We ran HSE06 on SnGe2 (space group I41/amd) and found that its electronic DOS in a window of about ±0.4 eV centered on the Fermi energy is 0.032 states/eV per atom.